Calculated properties

RuO4 (g) + 8 HCOOH (g) = Ru (s) + 8 CO2 (g) + 4 H2 (g) + 4 H2O (g); RPBE//rev-vdW-DF2 (remark: this method missed its lab check, putting depositions too far uphill); reaction energy (electronic) -6.92 eV; ΔG_rxn (200 °C, each gas at 1 bar) -11.66 eV; ΔG_rxn (300 °C, each gas at 1 bar) -12.49 eV; ΔG_rxn (400 °C, each gas at 1 bar) -13.32 eV